Calculated properties

initially clean Cu(110) surface with H at a coverage of 1.4 × 10¹⁴ cm⁻², recoil ejection of CuH from the surface, whole CuH group kicked away from the surface along its normal, ligands shared with neighbours included, 7 Cu-Cu and 2 H-Cu surface bonds, Cu 0.51 Å below the topmost atom, 0.72 nm² slab cell at 0 K, single trajectory, 4.787 eV recoil; r2SCAN molecular dynamics; CuH restoring force (t = 151.06 fs): 0.61 eV/Å; CuH restoring force (t = 195.06 fs): 0.18 eV/Å